Within HSE, a (1 0 0) slab of CdBaAsF [P4/nmm] (10.9 Å thin film) is found to have a computed minimum vertical band gap of 1.619 eV.
A (1 1 0) slab of GeTe2 (germanium ditelluride) [I-42d] (8.3 Å thin film) was studied in HSE12, where its ionization energy equals 4.63 eV.
Within r²SCAN, a (10-10) slab of Zn3Mg6Sr2 [P-62m] (14.7 Å thin film) (remark: doubtful) is found to have a N(E) within ~0.2 eV of E_F of 0.588 states/eV per atom.
A neutral vacant Al site (Va(Al)) in AlAg3 [P4/mmm] (32-atom host supercell) was studied in GGA-PBEsol, where its N(E) within ~0.4 eV of E_F equals 0.280 states/eV per atom.
Within GGA-PBEsol, Ca at the Cu position (Ca(Cu)) in HgCu2SiS4 [Pmn21] (on 1 of 8 sublattice sites) is found to have a substitution energy of -1.74 eV.
Within HSE, Al at the In position (Al(In)) in InSr5Ge2 [Fmmm] (on 1 of 4 sublattice sites) is found to have a N(E) within ~0.4 eV of E_F of 0.600 states/eV per atom.
A (0 0 1) slab of BiCa2F [P21/c] (10.3 Å thin film) was studied in HISS, where its E_vac − E_CBM equals 2.17 eV.
Within DD-r²SCANH, ZnRb2GeSe4 [I-42m] is found to have a computed largest eigenvalue gap in the neighborhood of the Fermi level of 3.450 eV and a computed E_gap (HOMO-LUMO) of 3.450 eV.
Within r²SCAN, a (001) surface slab of Ti4CSb2 (film thickness ~14 Å, plane indexed on the ordered lattice, Hf replacing the outermost Ti atoms) is found to have a WF of 3.49 eV.
A (0 1 0) slab of ZnMgS2 [Pnma] (3.7 Å thin film) was studied in SevenNet-0 (machine-learned potential) (remark: doubtful: the cells may differ in a second way, such as a distortion that only some of them made, so their differences needn't come from the stated change), where its surface formation energy equals 0.38 J/m2.
S at the As position (S(As)) in CuBaAs [I41md] (on 1 of 10 sublattice sites) was studied in PET-OMAD-S (machine-learned potential), where its substitution energy equals -0.95 eV.
Within HSE, the (11-20) surface of Ti6Ta2Mo [P-3] (15.7 Å film) is found to have a WF of 3.45 eV.
A neutral vacant Rb site (Va(Rb)) in PbRbAs [P63mc] (24-atom host supercell) was studied in r²SCAN, where its average displacement of first-nearest-neighbor atoms away from the defect site equals 0.005 Å and its maximum host-atom displacement Δr_max equals 0.051 Å.
AlZr4 [I4/m] was studied in MACE-MPA-0 (machine-learned potential), where its C44 equals 72.11 GPa, its ν_H equals 0.346, its polycrystalline P-wave velocity equals 4.946 km/s, its v_t (polycrystal) equals 2.401 km/s and its elastic-constant Debye temperature T_D equals 289.6 K.
Bi at the Cd position (Bi(Cd)) in AlCd2AgO4 [I-42m] (on 1 of 8 sublattice sites) was studied in vdW-DF-cx (remark: doubtful: it includes the strain energy of another functional's geometry), where its substitution energy equals 0.87 eV.
A (1 0 0) slab of Ag3RbSe2 [C2/m] (15.0 Å thin film) was studied in MACE-MPA-0 (machine-learned potential), where its surface formation energy equals 0.44 J/m2.